{"formula": "orthorhombic TaAl₃O₇", "sg": "Cmmm", "xc": "DFT (PBEsol)", "electron band mass [m0]": 0.32}
{"formula": "trigonal In₂AlSc₃N₆", "sg": "P31m", "case": "on the lattice of Ga3AlIn2N6", "xc": "DFT (PBEsol)", "electron band mass [m0]": 0.28}